Calculated properties

At the r²SCAN level, the (110) surface of Cs2RuCl6 (space group Fm-3m) (7.2 Å film) shows a mean nearest-neighbour distance of 2.603 Å, a z_max − z_min of the slab's atomic positions of 6.805 Å and a shortest interatomic contact of 2.311 Å.
According to HSE06, the (010) surface plane of Zn5S2SeTe2 (space group No. 8) (4.0 Å slab) has a mean nearest-neighbour distance of 2.345 Å, a z_max − z_min of the slab's atomic positions of 2.944 Å and a shortest interatomic contact of 2.258 Å.
At the r²SCAN level, the (100) surface plane of TiNb2B2 (space group No. 127) (12.2 Å slab) shows a mean nearest-neighbour distance of 2.153 Å, a z_max − z_min of the slab's atomic positions of 11.15 Å and a shortest interatomic contact of 1.753 Å.
At the r²SCAN level, the (100) surface of Nb3Al2 (space group P4/mbm) (13.9 Å film) shows a mean nearest-neighbour distance of 2.617 Å, a z_max − z_min of the slab's atomic positions of 12.72 Å and a shortest interatomic contact of 2.511 Å.
According to r²SCAN, the (110) surface of TiRuPtAl (space group P4mm) (11.1 Å film) has a mean nearest-neighbour distance of 2.557 Å, a z_max − z_min of the slab's atomic positions of 9.030 Å and a shortest interatomic contact of 2.394 Å.
According to GGA-PBEsol, the (10-11) surface plane of UHg2 (space group No. 191) (9.8 Å slab) has a mean nearest-neighbour distance of 2.739 Å, a z_max − z_min of the slab's atomic positions of 8.278 Å and a shortest interatomic contact of 2.398 Å.
According to r2SCAN+D3(BJ), a sheet of Hf2SiAsTe2 (space group P-4m2) (2 layers) has a mean nearest-neighbour distance of 2.777 Å, a thickness excluding van der Waals radii of 16.86 Å and a mean interlayer distance of 10.01 Å.
At the HSE06 level, the (001) surface plane of GeO2 (space group No. 12) (10.6 Å slab) shows a mean nearest-neighbour distance of 1.852 Å, a z_max − z_min of the slab's atomic positions of 10.85 Å and a shortest interatomic contact of 1.798 Å.
At the GGA-PBEsol level, a slab cut parallel to the (100) plane of Zr4N5 (thickness of about 11 Å, with substitution of the outermost N by C) shows a mean nearest-neighbour distance of 2.104 Å, a thickness excluding van der Waals radii of 10.06 Å and a distance from a substituted site to the nearest host atom in the film of 2.186 Å.
At the r²SCAN level, the (11-20) surface plane of YZrPSe (space group No. 160) (5.7 Å slab) shows a mean nearest-neighbour distance of 2.609 Å, a z_max − z_min of the slab's atomic positions of 4.086 Å and a shortest interatomic contact of 2.493 Å.
According to r²SCAN, the (110) surface of Ti4Ta4W3 (space group C2/m) (4.5 Å film) has a mean nearest-neighbour distance of 2.559 Å, a z_max − z_min of the slab's atomic positions of 3.400 Å and a shortest interatomic contact of 2.528 Å.
According to r²SCAN, the (100) surface plane of BaIr2In5 (space group No. 71) (8.7 Å slab) has a mean nearest-neighbour distance of 2.756 Å, a z_max − z_min of the slab's atomic positions of 7.281 Å and a shortest interatomic contact of 2.570 Å.
At the HSE06 level, the (010) surface of MgHgS2 (space group Cm) (10.3 Å film) shows a mean nearest-neighbour distance of 2.436 Å, a z_max − z_min of the slab's atomic positions of 8.603 Å and a shortest interatomic contact of 2.368 Å.
At the HSE06+D3 level, a sheet of CuAsF5 (space group C2/c) (2 layers) (remark: not the ground state) shows a mean nearest-neighbour distance of 1.828 Å, a thickness excluding van der Waals radii of 8.130 Å and a mean interlayer distance of 4.660 Å.
According to r²SCAN, the (100) surface of CoCu2Al4 (space group C2/m) (12.5 Å film) has a mean nearest-neighbour distance of 2.511 Å, a z_max − z_min of the slab's atomic positions of 11.38 Å and a shortest interatomic contact of 2.400 Å.
At the r²SCAN level, the (11-20) surface plane of NiAu2Sb6 (space group No. 162) (6.8 Å slab) shows a mean nearest-neighbour distance of 2.575 Å, a z_max − z_min of the slab's atomic positions of 5.890 Å and a shortest interatomic contact of 2.466 Å.